DFT-PBEsol predicts that the SnO (0 1 0) surface (No. 19) (film 8.2 angstroms in thickness) has an E_vac − E_CBM of 3.7 eV. When SnO (P4/nmm) is measured, the electron affinity is 3.8 eV (printed film about 4 nm thick, UPS).